Computed values

compound & symmetry & system & theory & remark & result \\
\hline
reaction Me-amd* → CH3CNCH3* + CH3N* on Si-terminated MnP-type RhSi(011) (axes b < a < c) & - & Me-amd: N,N'-dimethylacetamidinate & rev-vdW-DF2 & not checked against measurements & ΔE of reaction with adsorbates at infinite separation 0.93 eV \\
monoclinic ZrO2 & P21/c & interstitial H next to interstitial H, charge -1, spin 1/2, about C1 symmetry, nucleus: Zr with 7 O at 2.11 to 2.29 Å and 1 H at 2.40 Å, with the most spin & PBEsol on HSE06 geometries & hardly checked against measurements for such a metal; this charge is never the stable one; much of the isotropic part may be the PAW potential's error; the isotropic part is numerically unsure by about 3 MHz; the orbital term is left out, and may be large; the isotropic part lacks core polarization & isotropic hyperfine parameter a for zirconium-91 37.6 MHz \\
adsorbed CH$_{3}$CHC on Rh(111) & - & - & RPBE//rev-vdW-DF2 & the same calculation in rev-vdW-DF2 missed its lab check & energy of formation from CH$_{4}$(g) and H$_{2}$(g) 3.04 eV \\
a-In–Ga–Zn–O with cation ratio In:Ga:Zn = 4:2:3 & - & O atom (bonded to 2 In and 1 Ga; 3.67 Å from the defect) at interstitial H (charge +1; as a hydroxyl; nearest metals Zn at 2.4 Å, Zn at 2.5 Å, Ga at 2.6 Å, In at 2.7 Å and In at 2.8 Å) & LAK on r²SCAN geometries & such values missed their lab check; a learned potential made the glass & ¹⁷O QCC (C_Q) 4.75 MHz \\
trimethylsiloxy-functionalized α-cristobalite SiO$_{2}$(101) (2.4 OSiMe3 and 2.4 OH per nm²) with adsorbed F$_{2}$ & - & coverage 0.61 per nm², intact & r²SCAN+rVV10 & not checked against measurements; one of several forms of this termination; at best metastable, as a reacted form is lower in r2SCAN+rVV10 & adsorption energy (negative if bound) -0.26 eV \\
β-Si$_{3}$N$_{4}$ & - & selenium replacing nitrogen, on the N site with 3 Si neighbours at a mean 1.73 Å, net spin 1 μB at charge 0 and 0 μB at charge -1 & r2SCAN & one charge is never the lowest (negative U); such values missed their lab check & PL FWHM (0 K, hole capture, initial charge -1) 0.60 eV \\
reaction Al(dmap)(CH3)2* → Al(dmap)(CH3)* + CH3* on Al/Ni-terminated NiAl(110) & - & dmap: 1-dimethylamino-2-propoxide & r²SCAN+rVV10//rev-vdW-DF2 & the same calculation in rev-vdW-DF2 missed its lab check & activation barrier relative to the adsorbed reactant 0.37 eV; E$_{TS}$ relative to the gas-phase reactant -1.17 eV \\
gas-phase reaction Al(Me-amd)Cl2 → AlCl2 + Me-amd & - & Me-amd: N,N'-dimethylacetamidinate & a collision-limit estimate on r²SCAN-D4//PBE0-D3(BJ) with Lindemann falloff & not checked against measurements & log10 of the upper limit to the rate constant in s⁻¹ at 300 °C in 100 Pa of N$_{2}$ -24.8 \\
transition state of the gas-phase abstraction Cu(acac)2 + H → Cu(CH3C(O)CHC(CH2)O)(acac) + H2 & - & triplet path; acac: acetylacetonate & ωB97X-D3(BJ) & - & absolute value of the imaginary frequency 1487 cm^-1; Hirshfeld partial charge summed over the first reactant's atoms 0.01 e; α minus β electron population on the first reactant's atoms 1.55 \\
gas-phase dissociative electron attachment e⁻ + Ru(EtCp)Me → Ru(EtCp) + CH3⁻ & - & - & ωB97M-V//ωB97X-D3(BJ) & not checked against measurements & thermochemical threshold at 0 K 2.91 eV \\
the aqueous equilibrium [MoO2(C2H4NO2)(OH)(H2O)] + C2H5NO2 ⇌ [MoO2(C2H4NO2)(C2H5NO2)(OH)] + H2O & - & ligand, in any protonation state: glycinate & DLPNO-CCSD(T)/CBS//B3LYP-D4 plus ωB97M-V/SMD solvation with no outer waters & not checked against measurements, and ωB97M-V/SMD's mean absolute error on binding constants is 8.1 log units & base-10 logarithm of the equilibrium constant at 25 °C 3.9 \\
gas-phase dissociative electron attachment e⁻ + ZrF3(NMe2) → ZrF3 + NMe2⁻ & - & - & r²SCAN-D4//ωB97X-D3(BJ) & not checked against measurements & thermochemical threshold at 0 K 3.28 eV \\
tetragonal P42/nmc Hf$_{0.5}$Zr$_{0.5}$O$_{2}$ with Ge substituting 25% of the cations & - & stress-free, one quasi-random Hf12Zr12Ge8O64 cell & r²SCAN+rVV10 & not checked against measurements; the tetragonal cell is distorted, and is tetragonal only on average & shortest edge length of the pseudo-cubic unit cell 4.960 angstrom; intermediate-length cell edge in the pseudocubic setting 5.013 angstrom; pseudocubic long-axis length 5.275 angstrom \\
(Sr, Ge)-codoped w-AlN with Sr on 8.33% and Ge on 8.33% of cation sites & - & stress-free, one quasi-random Al40Sr4Ge4N48 cell & PBEsol & the same calculation in r2SCAN+rVV10 missed its lab check & ion-clamped dielectric constant perpendicular to c 4.98; ion-clamped dielectric constant parallel to c 5.16 \\
oxygen interstitial (O_i) in a-In-Ga-Zn-O with In:Ga:Zn = 5:1:3 & - & at a site where it rests at charge 0 as a peroxide ion, with O bonded to In at 2.17 Å, In at 2.21 Å, and O bonded to Zn at 2.00 Å, Zn at 2.07 Å, Zn at 2.19 Å, Fermi level at the conduction band minimum, against ½O2 & r2SCAN & a learned potential made the glass; not checked against measurements, and a related check on crystals missed; a single hole may be bound too weakly; one site in one model & defect formation energy, q = -1 -0.31 eV \\
adsorbed N$_{2}$O on W(110) & - & - & rev-vdW-DF2 & this method missed its lab check on binding energies; some starts fell apart, so it may be short-lived & Gibbs adsorption energy within the harmonic approximation at 200 °C and 10 Pa 0.37 eV; Gibbs adsorption energy within the harmonic approximation at 300 °C and 10 Pa 0.59 eV; Gibbs adsorption energy within the harmonic approximation at 400 °C and 10 Pa 0.80 eV \\
pristine Al(111) & - & C atom (bonded to 2 H, C and Zn; one of 2 alike) of intact adsorbed ZnEt2, coverage 0.91 per nm² & RPBE ΔSCF on r²SCAN+rVV10 geometries & its lab check passed, but had no case like this; at best metastable, as a reacted form is lower & binding energy of the C 1s photoemission line (zero at the Fermi level, calibrated using one measured line) 283.24 eV \\
bare Ir(111) & - & etch step O3(g) → O (on 1 Ir) + O2 (on 2 Ir) (O3 breaking its O-O bond), 1.02 nm² cell & rev-vdW-DF2//r²SCAN+rVV10 & not checked against measurements; its electronic state is in doubt & reaction energy ΔE$_{r}$ from the isolated reactants to the product -3.55 eV \\
aqueous cleavage of the In-O bond of In(OH)2(H2O)-OGa(OH)2(H2O) (a cluster model of an oxide of In, Ga, Zn or Sn, such as IGZO or ITO) by HF2⁻ & - & 3 further explicit waters, etchant at 1 mol/L, a path on which the metal first binds the new group & LC-ωPBE-D3(BJ)/SMD//B3LYP-D4 & this method missed its lab check; includes the metal's uptake of water; the metal may hold too few waters; forms with a further bridge, which can be much lower, were left out & relative free energy of the product complex (PC) at 25 °C, with the sum of the isolated reactants set to zero -38.4 kJ/mol \\
monoclinic Ga$_{2}$O$_{3}$ & - & mercury replacing gallium, in its lowest form at each charge & DD-r²SCAN & the supercell may bias an open shell's anisotropy; not checked against measurements & strain derivative of the defect formation energy, dE_f/dε, for biaxial tension in the (001) plane, q = +1, E$_{F}$ at the VBM -150 meV/%; formation energy strain slope, uniaxial tension ∥ [100], q = +1, E$_{F}$ − E$_{VBM}$ = 0 -17 meV/% \\
polar orthorhombic (Pca21) ZrO2 with Ge on 6.25% of the cation sites & - & (001) film at -2% biaxial strain, one quasi-random Zr30Ge2O64 cell, single domain, axis 1 the long one and 3 along the polarization as counted from fluorite & r²SCAN+rVV10 & - & clamped-ion piezoelectric constant e33 0.65 C/m²; ionic contribution to the piezoelectric coefficient e33 -1.96 C/m²; elastic constant C33 without internal-strain relaxation 451 GPa \\
two-atom system of uncharged La and Hg in free space & - & lowest electronic state found, relative to the separate atoms & scalar-relativistic MP2 & not checked against measurements & interaction energy ΔE$_{int}$ at 0.45 Å 6594.1 eV; interaction energy ΔE$_{int}$ at 0.5 Å 4782.3 eV; interaction energy ΔE$_{int}$ at 0.6 Å 2647.6 eV; interaction energy ΔE$_{int}$ at 0.7 Å 1529.7 eV; interaction energy ΔE$_{int}$ at 0.8 Å 928.8 eV; interaction energy ΔE$_{int}$ at 0.9 Å 577.7 eV \\
Pt$_{5}$AgSi & P4/mmm, No. 123 & r2SCAN structure & PBEsol & - & average Fermi velocity 5.74 ×10⁵ m/s \\
rock-salt ZnO doped with 66.7 at.% Mg (cation basis) & - & stress-free, one quasi-random Mg32Zn16O48 cell & r²SCAN+rVV10 & - & volume/cation 18.73 Å³ \\
Cu & Fm$\bar{3}$m, No. 225 & in compression along [111], other stresses relaxed & RPBE & - & true compressive stress at 0.8% compression 1.46 GPa; true compressive stress at 2% compression 3.70 GPa; true compressive stress at 4% compression 7.62 GPa; true compressive stress at 6% compression 11.4 GPa; true compressive stress at 8% compression 15.1 GPa; true compressive stress at 10% compression 18.4 GPa \\
the aqueous conversion of [Ce(NO3)(OH)(H2O)6]⁺ (distorted tricapped trigonal prismatic, doublet, ligand bound by 2 O) to [Ce(NO3)(OH)(H2O)5]⁺ (dodecahedral, doublet, ligand bound by 2 O) & - & balanced by liquid water; ligand, in any protonation state: nitrate & PBE0-D3(BJ)/SMD//B3LYP-D4 with no outer waters & not checked against measurements & ΔG° at 25 °C 3.4 kJ/mol \\
amorphous In-Ga-Zn oxide (In:Ga:Zn = 10:1:1) & - & O atom (bonded to 2 In and 2 Zn at 2.02 to 2.20 Å), defect-free, quenched sample 3 & HSE06 on r²SCAN geometries & such values missed their lab check; a learned potential made the glass; the sign means little, as η is near 1 & ¹⁷O QCC (C_Q) 2.49 MHz \\
hydroxylated bixbyite In2O3(111), with 3.4 bridging OH per nm² & - & reaction O-H* + MoO2Cl2 → O-MoO2Cl* + HCl (first ligand exchange), 1.78 nm² cell & ωB97M-V//r²SCAN+rVV10 & r2SCAN+rVV10 missed its lab check on barriers; a more strongly bound state lies off this path & activation energy with respect to the adsorbed reactant 0.78 eV; energetic span δE, max(E$_{j}$ − E$_{i}$) with state j after state i, desorption included 0.83 eV \\
aqueous Si(OSiH$_{3}$)$_{2}$(NH$_{2}$)-NHSiH$_{3}$ + HF + H$_{3}$O⁺ reaction (Si–N cleavage, silicon oxynitride cluster model) & - & 3 further explicit waters, etchant at 1 mol/L, its parts already together, associative path & ωB97M-V/SMD//B3LYP-D4 & this method missed its lab check & ΔG(separated reactants → adduct IM3) at 25 °C -75.7 kJ/mol; free energy of the Si–N bond-breaking transition state TS4 relative to the isolated reactants at 25 °C -44.2 kJ/mol; relative free energy of the product complex (PC) at 25 °C, with the sum of the isolated reactants set to zero -104.2 kJ/mol \\
scission of surface-bound SiH$_{2}$(CH$_{3}$)$_{2}$ into surface-bound SiH$_{2}$CH$_{3}$ and CH$_{3}$ on Ru(0001) & - & - & harmonic transition-state theory on rev-vdW-DF2 & this method missed its lab check on barriers; a bond is so stretched that an adsorbate may be little more than its pieces; it probably has a faster way to split; only an estimate, as no saddle converged; a reactant or product has no intact minimum & log10 of the backward rate constant in site⁻¹ s⁻¹ at 300 °C and unit coverages 4.1 \\
N atom transfer from adsorbed HCN to the Si-terminated Mo$_{3}$Si(110) surface, leaving CH* & - & - & RPBE//rev-vdW-DF2 & not checked against measurements & ΔE of reaction with adsorbates at infinite separation -0.01 eV \\
Hf(MeCp)2Me(OMe) adsorbed on TiN(111), with a full layer of O in the places of the next N, and H on one O in three & - & coverage 0.62 per nm², intact & vdW-DF2 & not checked against measurements; an idealized termination & adsorption energy (negative if bound) -1.09 eV \\